formula  case  theory  remark  result
second transition state in the aqueous cleavage of the Si-O bond of Si(OH)3-OH by H2PO4⁻  3 further explicit waters, etchant at 1 mol/L, associative path; at this point: Si-O breaks  B3LYP-D4/C-PCM  -  interatomic distance r(Si-O) for the bond to the departing group 2.218 angstrom; imaginary frequency (absolute value) 103 cm-1
amorphous InGaZnO4 (cooled at 270 K/ps)  H atom (neighbours Zn at 1.74 Å (which has 3 O), In at 1.91 Å (5 O); nearest O at 2.85 and 2.86 Å) at an O vacancy holding one H (charge 0; as H on metal; the missing O was bonded to 2 In and 2 Zn; nearest metals Zn at 1.9 Å, In at 2.0 Å, In at 2.5 Å, Zn at 2.8 Å and In at 3.5 Å)  LAK on r2SCAN geometries  a learned potential made the glass; this form is never the stable one in HSE06  s contribution to the local spin moment in the PAW sphere 0.006 electrons